HSE06 on r2SCAN geometries predicts that an O atom (bonded to 1 Ga and 2 Zn; 3.97 Å from the defect) at interstitial H (charge +1; as a hydroxyl; nearest metals Ga at 2.3 Å, Ga at 2.4 Å, Ga at 2.6 Å, Zn at 2.6 Å and Zn at 3.0 Å) in amorphous Ga-Zn-O with Ga:Zn = 2:1 (remark: such values missed their lab check; a learned potential made the glass) has an oxygen-17 quadrupolar coupling C_Q of 5.20 MHz.
r2SCAN+rVV10 predicts that a surface O atom (bonded to 3 Hf, and to Si of the adsorbate; 1.4 Å below the adsorbate-free surface's top heavy atom) beside intact adsorbed SiH3(NEt2) on hydroxylated m-HfO<sub>2</sub>(-111) with terminal and bridging OH coverages of 2.3 and 2.3 nm⁻² (surface coverage 0.76 nm⁻²) has a shortest O–Hf bond of 2.16 Å, a d<sub>max</sub>(O–Hf) of 2.24 Å and a substrate–adsorbate bond distance d(O–Si) of 1.80 Å.
GGA-PBEsol predicts that the band of the torsion of OH bonded to Si (mixed with the bend of OH bonded to Si; the higher in wavenumber of 2 such; one mode per cell) at the reacting site after the step Hf-O-H* + SiH(NMe2)3 → Hf-O-SiH(NMe2)2* + HNMe2 (earlier: HfCl4 binds at O-H and loses Cl as HCl, then H2O replaces the grafted group's Cl with OH, releasing HCl (three times)) on α-cristobalite SiO2(101) with 4.9 single silanols per nm² (1.6 nm² cell) (remark: such values missed their lab check in r2SCAN+rVV10; the product may have lower forms) has a harmonic wavenumber of 920 cm⁻¹.
LC-ωPBE-D3(BJ)/SMD//B3LYP-D4 predicts that the aqueous cleavage of the Ti-N bond of Ti(OH)3-NHTi(OH)3 (a cluster model of the oxidised surface of a nitride of Ti) by water (helped by NH3) (with 3 extra water molecules treated explicitly, 1 mol L⁻¹ etchant, via hydrolysis) (remark: this method missed its lab check; the change with temperature is unreliable; the metal has fewer neighbors than in many solids, so may react far more easily than its film; the metal may hold too few waters; ωB97M-V's barriers on metals are below measured ones; forms with a further bridge, which can be much lower, were left out) has a per-bond log10 TST rate (rate in s⁻¹) for 1 M etchant at T = 80 °C of 9.5.